Simulation summary

compound	symmetry	case	functional	remark	substitution energy E_sub [eV]
3R-CS2Ta2	R-3m	bismuth substituting for sulfur, 1 in 14	PBE+D3(BJ)	-	2.1
CuPt-type GaAs0.5Sb0.5	-	germanium substituting for arsenic, 1 in 7	PBE+D3(BJ)	doubtful: it includes the strain energy of another functional's geometry	0.7
Hf2N5NbZr2	R3m	phosphorus substituting for nitrogen (next to 3 Hf and 3 Nb), 1 in 20	r²SCAN+D3(BJ)	-	2.4
S2Ta	-	antimony substituting for tantalum in a sheet, 1 in 12	PET-OMat-S (machine-learned potential)	-	3.0
HNaO	Pbcm	cadmium substituting for sodium, 1 in 8	DFT (PBEsol)	-	2.9
S3SeTiZr	P3m1	bismuth substituting for selenium, 1 in 4	SevenNet-l3i5 (machine-learned potential)	doubtful: it includes the strain energy of another functional's geometry	2.3
tarbuttite (HO5PZn2)	-	aluminum substituting for zinc (site 1 of 2), 1 in 8	DFT (PBEsol)	-	-1.1
MoNbSe4	P-6m2	tungsten substituting for molybdenum, 1 in 4	DFT (r2SCAN)	doubtful: it includes the strain energy of another functional's geometry	0.4
MnS	I-4m2	Bi substituting for Mn, 1 in 16	DFT (r2SCAN)	-	3.4
ordered Mg0.875Zn0.125S	Cmmm	bismuth substituting for magnesium (site 1 of 4), 1 in 21	DFT (r2SCAN)	-	4.9
O4SiTi	C2	zirconium substituting for titanium, 1 in 6	DFT (PBE)	doubtful: it includes the strain energy of another functional's geometry	-0.5
S2Se3TeZn6	P3m1	antimony substituting for selenium (site 1 of 3), 1 in 9	DFT (PBEsol)	-	2.3
Sn5Ge3	P-43m	As substituting for Ge, 1 in 12	r²SCAN+rVV10	doubtful	0.2
CsO2	I4/mmm	sulfur substituting for oxygen, under -2% of biaxial strain in the (001) plane, 1 in 16	DFT-LDA	doubtful: it includes the strain energy of another functional's geometry	-0.2
CsLi3S2	P-3m1	P substituting for S, 1 in 12	DFT (PBEsol)	doubtful: it includes the strain energy of another functional's geometry	3.5
CdHg2S3	P3m1	indium substituting for cadmium, 1 in 4	SevenNet-l3i5 (machine-learned potential)	-	0.1
CdS2SeZn2	P3m1	aluminum substituting for zinc (next to 3 S and 1 Se), 1 in 8	MACE-MPA-0 (machine-learned potential)	-	0.1
rock-salt CHf	Fm-3m	phosphorus substituting for carbon, 1 in 16	DFT (PBE)	-	0.5
Al2NbRu4Ti	R-3m	germanium substituting for aluminum, 1 in 8	MACE-MPA-0 (machine-learned potential)	-	0.4
S4Se3TeTi4	-	chlorine substituting for selenium in a sheet, 1 in 9	DFT (r2SCAN)	-	-0.9
CuORb	I4/mmm	manganese substituting for copper, 1 in 12	DFT (PBE)	doubtful: it includes the strain energy of another functional's geometry	-0.3
Mo3S7TeW	P3m1	vanadium substituting for molybdenum (site 3 of 3), 1 in 9	vdW-DF-C09	doubtful: it includes the strain energy of another functional's geometry	-0.1
ordered In1.5Ga0.5O3	R3	cadmium substituting for gallium, 1 in 4	revTPSS	doubtful: it includes the strain energy of another functional's geometry	3.9
BaSi2	Pnma	phosphorus substituting for silicon (site 3 of 3), 1 in 16	PET-OMat-S+D3(BJ) (machine-learned potential)	-	-0.7
N4Nb2TaTi	P3m1	antimony substituting for tantalum, 1 in 4	PET-MAD-S 1.6 (machine-learned potential)	-	6.4
GePt2SiTi2	R3m	phosphorus substituting for silicon, 1 in 4	DFT (PBE)	doubtful: it includes the strain energy of another functional's geometry	0.9
ordered Cd0.25Zn0.75O	R3m	aluminum substituting for zinc (site 2 of 3), 1 in 12	SCAN	doubtful: it includes the strain energy of another functional's geometry	-3.4
Al2GaP3	P3m1	Pb substituting for Al (site 2 of 2), 1 in 8	MS2	doubtful: it includes the strain energy of another functional's geometry	3.1
fluorite-type NiSi2	-	cobalt substituting for nickel, 1 in 8	SevenNet-l3i5 (machine-learned potential)	-	-0.5
sellaite (F2Mg)	-	antimony substituting for magnesium, under +1.5% of biaxial strain in the (001) plane, 1 in 8	PET-OMat-S (machine-learned potential)	-	7.1
Al2GaInP4	P-42m	lead substituting for indium, 1 in 4	DFT-LDA	-	1.7
Al4SSe2Te	P3m1	arsenic substituting for selenium (site 2 of 2), 1 in 8	MACE-MPA-0 (machine-learned potential)	doubtful: it includes the strain energy of another functional's geometry	1.5